Computed values

Calculations on Si: silicon with 2 B added and 3 Si removed, structure adf2cc with PBEsol yield a ΔE vs. initial structure of -0.32 eV.